{"compound": "clean (111) facet of Cu", "system": "tetrakis(ethylmethylamido)hafnium adsorbed on a full inhibitor layer of ethanol (bound by EtOH → C2H5O* + ½ H2; 4.7 per nm²), less one molecule per cell,, 1.48 nm² cell", "method": "r2SCAN+rVV10", "shortest distance from the molecule's H to the surface's Cu [Å]": 2.65, "height of the precursor's Hf above the undisturbed layer's top heavy atom [Å]": 3.0, "net Bader charge of the adsorbed molecule [e]": -0.02}
{"compound": "Cu2O(100) with 5.6 bridging OH per nm² (a model of copper's native oxide), carrying the product of RuCp2 → C10H9Ru* + H* (by C-H scission, and then H2O leaves to the gas, taking the surface's OH with it)", "system": "H2 adsorbed, 1.43 nm² cell", "method": "r2SCAN+rVV10", "remark": "the precursor's own reaction is doubtful", "shortest distance from the molecule's H to the surface's Cu [Å]": 2.93, "net Bader charge of the adsorbed molecule [e]": 0.00}